Calculated properties

formula & symmetry & functional & ω_max(Γ) in HSE06 without LO-TO splitting [cm-1] \\
\hline
Sr2Sc2Sn2O & I4/mmm & DFT-HSE06 & 341 \\